Simulation summary

Within HSE06, triclinic H2 In1 in P1, #1 is found to have a calculated E_gap of 0.00 eV.

Within r2SCAN+rVV10, monoclinic Br1 Cu1 Ga2 Se3 in Cm, #8 is found to have a calculated E_gap of 0.84 eV.

Within r²SCAN, tetragonal Ag2 Cd4 Na1 in I4/mmm, #139 is found to have a calculated E_gap of 0.00 eV.

trigonal Ag2 Br9 Pd1 Rb3 in P-3m1, #164 was studied in HSE06, where its calculated E_gap equals 0.00 eV.

triclinic PdC10N2H8Cl4 in P-1, #2 was studied in HSE06, where its calculated E_gap equals 3.60 eV.

cubic As1 Fe1 Mn1 Ru1 in F-43m, #216 was studied in HSE06, where its calculated E_gap equals 0.00 eV.

monoclinic C13H8O3S in C2/c, #15 was studied in HSE06, where its calculated E_gap equals 3.64 eV.

orthorhombic Au2 Cs1 Na5 in Immm, #71 was studied in HSE06, where its calculated E_gap equals 0.00 eV.

Within r²SCAN, monoclinic Au5 Ge3 Sr4 in Cm, #8 is found to have a calculated E_gap of 0.00 eV.

orthorhombic Ca2 N3 Ru1 in Cmce, #64 was studied in HSE06, where its calculated E_gap equals 0.00 eV.

Within r2SCAN+rVV10, triclinic C10H8Cl2N2OSV in P-1, #2 is found to have a calculated E_gap of 1.80 eV.

Fe2SnBr8 in C2/m was studied in r2SCAN+U+rVV10, where its calculated E_gap equals 1.30 eV.

Within HSE06, monoclinic Ge2 Hf1 O7 Sn1 in C2, #5 is found to have a calculated E_gap of 4.06 eV.

Within HSE06, rhombohedral Pm3 Rb4 S8 Tm1 in R-3m, #166 (remark: 4f levels left out) is found to have a calculated E_gap of 3.10 eV.

cubic CsNiPO4·6H2O in F-43m, #216 was studied in HSE06, where its calculated E_gap equals 6.32 eV.

Within r²SCAN, monoclinic S4 Sc4 Y1 in C2/m, #12 is found to have a calculated E_gap of 0.00 eV.